Calculated properties

Calculations on Ir<sub>2</sub>Ta [Cmmm, no. 65] (-4.5% uniaxial strain along [100]) with DFT (PBEsol) yield a cell volume per atom of 14.9 Å³ per atom.
With r2SCAN meta-GGA, we obtain for Lu2OS2 [P21/c] a cell volume per atom of 18.2 Å³ per atom.